Calculated properties

## Ti substituting for Al at the Σ3 (111)[1-10] symmetric tilt grain boundary in RhAl with the CsCl structure, Al-site substitution at the loosest site, GB area per solute 0.61 nm²
DFT (r2SCAN) results
remark: not checked against measurements
segregation energy relative to a substitutional site in bulk RhAl (negative = favorable segregation): 0.26 eV